Simulation summary

Formula & Symmetry & Functional & Result \\
\hline
RbTeF5 & Pnma & r²SCAN & electron DOS effective mass 1.5 m₀; effective density of states at the conduction band edge at 300 K 4.8e+19 per cm³; spacing of the two lowest CBs 0.00 eV; hole effective mass 36 m₀; valence-band density-of-states effective mass 22 m₀; hole effective density of states (Nv) at 300 K 2.6e+21 per cm³ \\
Ba3La2Ti2Nb2O15 & P-3m1 & r²SCAN & electron DOS effective mass 3.5 m₀; effective density of states at the conduction band edge at 300 K 1.6e+20 per cm³; spacing of the two lowest CBs 0.00 eV; hole effective mass 4.7 m₀; valence-band density-of-states effective mass 11 m₀; hole effective density of states (Nv) at 300 K 9.6e+20 per cm³ \\
KAl3Si3O10(OH)2 & Cc & r²SCAN & electron DOS effective mass 0.49 m₀; effective density of states at the conduction band edge at 300 K 8.6e+18 per cm³; spacing of the two lowest CBs 0.16 eV; hole effective mass 20 m₀; valence-band density-of-states effective mass 21 m₀; hole effective density of states (Nv) at 300 K 2.5e+21 per cm³ \\
Cs2CuF6 & I4/mmm & r²SCAN & electron DOS effective mass 3.7 m₀; effective density of states at the conduction band edge at 300 K 1.8e+20 per cm³; spin splitting between the conduction band edges 0.54 eV; hole effective mass 22 m₀; valence-band density-of-states effective mass 13 m₀; hole effective density of states (Nv) at 300 K 1.2e+21 per cm³ \\
NaAuH2 & R-3m & r²SCAN & electron DOS effective mass 1.4 m₀; effective density of states at the conduction band edge at 300 K 4e+19 per cm³; spacing of the two lowest CBs 3.59 eV; hole effective mass 1.0 m₀; valence-band density-of-states effective mass 12 m₀; hole effective density of states (Nv) at 300 K 1e+21 per cm³ \\
MnMoN2 & P63/mmc & r²SCAN & electron DOS effective mass 0.85 m₀; effective density of states at the conduction band edge at 300 K 2e+19 per cm³; E(next same-spin CB) − E(lowest CB) 0.01 eV; hole effective mass 1.3 m₀; valence-band density-of-states effective mass 1.2 m₀; hole effective density of states (Nv) at 300 K 3.3e+19 per cm³ \\
Ba4AgGaS6 & P21/c & r2SCAN+rVV10 & electron DOS effective mass 0.59 m₀; effective density of states at the conduction band edge at 300 K 1.1e+19 per cm³; spacing of the two lowest CBs 0.02 eV; hole effective mass 9.4 m₀; valence-band density-of-states effective mass 8.8 m₀; hole effective density of states (Nv) at 300 K 6.5e+20 per cm³ \\
AgMgInF6 & P42nm & r²SCAN & electron DOS effective mass 0.52 m₀; effective density of states at the conduction band edge at 300 K 9.5e+18 per cm³; spacing of the two lowest CBs 1.49 eV; hole effective mass 4.5 m₀; valence-band density-of-states effective mass 20 m₀; hole effective density of states (Nv) at 300 K 2.3e+21 per cm³ \\
C20H22N4O6S2 & P-1 & r2SCAN+rVV10 & electron DOS effective mass 9.3 m₀; effective density of states at the conduction band edge at 300 K 7.1e+20 per cm³; spacing of the two lowest CBs 0.37 eV; valence-band density-of-states effective mass 23 m₀; hole effective density of states (Nv) at 300 K 2.7e+21 per cm³; energy separation ΔE to the next valence band 0.39 eV \\
Rb2NaZn2F7 & I4/mmm & r²SCAN & electron DOS effective mass 0.49 m₀; effective density of states at the conduction band edge at 300 K 8.6e+18 per cm³; spacing of the two lowest CBs 1.62 eV; hole effective mass 2.6 m₀; valence-band density-of-states effective mass 14 m₀; hole effective density of states (Nv) at 300 K 1.4e+21 per cm³ \\
Ag2PdIrF8 & P-1 & r²SCAN & electron DOS effective mass 26 m₀; effective density of states at the conduction band edge at 300 K 3.3e+21 per cm³; E(next same-spin CB) − E(lowest CB) 0.77 eV; hole effective mass 3.8 m₀; valence-band density-of-states effective mass 10 m₀; hole effective density of states (Nv) at 300 K 8e+20 per cm³ \\
Li2TlMnBr6 & R-3 & r2SCAN+U+rVV10 & electron DOS effective mass 1.3 m₀; effective density of states at the conduction band edge at 300 K 3.6e+19 per cm³; E(next same-spin CB) − E(lowest CB) 0.01 eV; hole effective mass 5.0 m₀; valence-band density-of-states effective mass 3.9 m₀; hole effective density of states (Nv) at 300 K 1.9e+20 per cm³ \\
Sm(SO4)(OH) & P21/c & r²SCAN & electron DOS effective mass 2.4 m₀; effective density of states at the conduction band edge at 300 K 9.1e+19 per cm³; spacing of the two lowest CBs 0.00 eV; hole effective mass 3.5 m₀; valence-band density-of-states effective mass 6.6 m₀; hole effective density of states (Nv) at 300 K 4.2e+20 per cm³ \\
NaVOF4·H2O & Pna21 & r²SCAN & electron DOS effective mass 40 m₀; effective density of states at the conduction band edge at 300 K 6.4e+21 per cm³; spacing of the two lowest CBs 0.00 eV; hole effective mass 16 m₀; valence-band density-of-states effective mass 25 m₀; hole effective density of states (Nv) at 300 K 3.1e+21 per cm³ \\
C20H18OS & P21 & r2SCAN+rVV10 & electron DOS effective mass 3.6 m₀; effective density of states at the conduction band edge at 300 K 1.7e+20 per cm³; spacing of the two lowest CBs 0.00 eV; hole effective mass 8.8 m₀; valence-band density-of-states effective mass 6.3 m₀; hole effective density of states (Nv) at 300 K 4e+20 per cm³ \\
CeZrN2Te & P21/m & r²SCAN & electron DOS effective mass 18 m₀; effective density of states at the conduction band edge at 300 K 1.9e+21 per cm³; spacing of the two lowest CBs 0.00 eV; hole effective mass 0.61 m₀; valence-band density-of-states effective mass 0.90 m₀; hole effective density of states (Nv) at 300 K 2.1e+19 per cm³ \\